First-principles data

Pb3Hf2O7 (space group I4/mmm) by PBEsol => electron effective mass 0.39 electron masses
ScPb2NbO6 (space group Pmm2, no. 25) by r2SCAN (remark: doubtful) => electron effective mass 0.99 electron masses
TaSbO5 (space group I4mm, no. 107), at 7.5 gigapascals by PBEsol => electron effective mass 1.27 electron masses
Al4PAs3 (space group Pmm2, no. 25) by r2SCAN => electron effective mass 0.31 electron masses
Cu2InGaO4 (space group C2/m), at 2.5 GPa by AM05 => electron effective mass 0.47 electron masses
La2YAlO6 (space group P4/mmm) by r2SCAN => electron effective mass 0.68 electron masses
ScInN2 (space group P4/mmm, no. 123) by PBE => electron effective mass 0.09 electron masses
cubic barium titanium oxide by r2SCAN => electron effective mass 0.64 electron masses; vs experimental value: BaTiO3 (P4mm): electron mass 6.5 m_e
BaSrZr2O6 (space group Pmm2), +2.4% uniaxial strain along [001] by LAK => electron effective mass 0.64 electron masses
NaLaHf2O6 (space group I-42m), +2% biaxial strain in the (110) plane, other dimensions held by r2SCAN => electron effective mass 1.45 electron masses
NaLaZr2O6 (space group I-42m, no. 121), under biaxial strain of +1.5% in the (001) plane by PBE (remark: doubtful) => electron effective mass 1.20 electron masses
GaAlAs2 (space group P3m1), at 1 GPa by PBE+D3(BJ) => electron effective mass 0.08 electron masses